Formula	Space group	Case	Method	Remark	Result
Sb monomer on Cu(110)	-	-	transition-state theory on PBEsol with r2SCAN+rVV10's prefactor	the same calculation in r2SCAN+rVV10 missed its lab check on barriers	rate per path of hopping in the second easiest direction (25 °C) 2.3e-14 s⁻¹; rate per path of hopping in the second easiest direction (100 °C) 3.8e-09 s⁻¹; rate per path of hopping in the second easiest direction (250 °C) 0.0034 s⁻¹; rate per path of hopping in the second easiest direction (400 °C) 6.7 s⁻¹
tetragonal ZrSiO₄	I4₁/amd, #141	W-for-Si substitution (W_Si)	r2SCAN with HSE06 band edges	such peaks were too low in GaN	emission peak if radiative (hole capture at charge +1) 2.16 eV
decomposition of surface-bound CH₃CH₂I to surface-bound CH₂CH₂I and H on Ru(0001) with 9.8 coadsorbed CO per nm²	-	slab cell with a surface area of 1.02 nm²	RPBE//rev-vdW-DF2	not checked against measurements; an adsorbed state may be short-lived	reaction energy (each species adsorbed separately) 1.43 eV
Co(CO)₃(NO)* dissociation to Co(CO)₂(NO)* + CO* on Co-precovered CoAl(110) (Al/Co termination, 17.6 Co adatoms nm⁻²)	-	slab cell with a surface area of 0.91 nm²	RPBE//rev-vdW-DF2	may include the slab's own magnetism; only an estimate, as no saddle converged; the clean surface's value is doubtful; further bonds break past the saddle	energy of the transition state less that on the clean surface, both relative to the gas 0.32 eV